First-principles data

compound  system  theory  remark  infrared intensity per cell for polarization perpendicular to the surface [km/mol]
a-SiO2 with 4.1 surface OH sites per nm²  band of the bend of OH bonded to Si (mixed with the Si-O stretch of OH bonded to Si; motion of the slab's own bonds; the 2nd highest in wavenumber of 4 such; one mode per cell) at the reacting site before the step O-H* + SiMe2(NMe2)2 → O-SiMe(NMe2)2* + CH4, cell area 1.5 nm²  rev-vdW-DF2  not checked against measurements; one small patch, and a learned potential made the glass  0.0
β-Si3N4(0001) with 6.0 NH2 and 6.0 NH per nm²  band of the antisymmetric Si-N stretch of NH bonded to two Si (mixed with the bend of NH bonded to two Si; one mode per cell) at the reacting site before the step N-H* + MoF6 → N-MoF5* + HF, 1.5 nm² cell  r²SCAN+rVV10  not checked against measurements; less sure, as it couples to atoms that were held  3.5
otherwise H-terminated Ge(110)  band of the Si-H stretch of SiH3 bonded to Si (2 modes per cell) at the reacting site after the step Si2H6(g) → Si2H5* + H* (at two bonded surface atoms (bare Ge and bare Ge)), cell area 1.4 nm²  DFT (PBEsol)  not checked against measurements; the product may have lower forms  57
Si(100)-(2×1) surface made up of H–Si–Si–OH dimers with all OH groups on one side of the row  band of the symmetric C-H stretch of CH3 bonded to C (3 modes per cell) at the reacting site after the step O-H* + Hf(NEtMe)4 → O-Hf(NEtMe)3* + HNEtMe, cell area 1.2 nm²  DFT (PBEsol)  not checked against measurements; the product may have lower forms  9.5
α-Al2O3(0001) (hydroxylated, bridging OH: 15.3 nm⁻²)  band of the umbrella of CH3 bonded to Si (3 modes per cell) at the reacting site after the step O-H* + SiMe3Cl → O-SiMe3* + HCl, cell area 1.4 nm²  rev-vdW-DF2  not checked against measurements; the product may have lower forms  28
hydroxylated monoclinic HfO2(-111) slab carrying 2.3 bridging and 2.3 terminal OH groups per square nanometer  band of the antisymmetric Hf-O stretch of OH bonded to two Hf (mixed with the skeletal bend at Hf bonded to seven O; one mode per cell) at the reacting site after the step O-H* + HfI4 → O-HfI3* + HI, cell area 1.3 nm²  DFT (PBEsol)  not checked against measurements; the product may have lower forms; less sure, as it couples to atoms that were held  0.3
clean (0001) surface of ruthenium  band of the up-and-down vibration of H bonded to three Ru (one mode per cell) at the reacting site after the step N2H4 → NHNH2* + H* (N2H4 dissociates at a bond to H), cell area 1.0 nm²  rev-vdW-DF2  not checked against measurements; the product may have lower forms  0.1